Calculated properties

Calculations on a freestanding (112)-oriented tetragonal HfO₂ (P42/nmc) thin film with a thickness of 8 cation layers (HCl adsorbed on both surfaces at 1 per 36 Å² each, indexed to lattice parameters 3.6, 3.6 and 5.2 Å) with r2SCAN+rVV10 (remark: not checked against measurements; it may have no barrier to the lower form; sensitive to the arrangement of H; only metastable) yield a magnitude of the difference between its faces' vacuum levels of 0.01 eV and a change in ionisation energy from the bare film (from the bulk band edge, mean of both faces) of 2.60 eV.
With LDA on r2SCAN+rVV10 geometries, we obtain for an unsupported 8-cation-layer (110) slab cleaved from ferroelectric o-ZrO₂ (Pca21) (polar axis: c, adsorbed H₂O: 5 per face, cell area: 37 Å²) (remark: not checked against measurements; some molecules are loosely bound and turn easily; sensitive to the arrangement of H) a magnitude of the difference between its faces' vacuum levels of 0.00 eV.
With r2SCAN+rVV10, we obtain for an unsupported (-101) nanosheet comprising 8 cationic layers of m-Hf₀.₅Zr₀.₅O₂ (P21/c) (layered Hf/Zr ordering, 1 adsorbed H₂O per face, 35 Å² surface cell) (remark: not checked against measurements; sensitive to the arrangement of H) a magnitude of the difference between its faces' vacuum levels of 0.00 eV and a change in ionisation energy from the bare film (from the bulk band edge, mean of both faces) of 0.27 eV.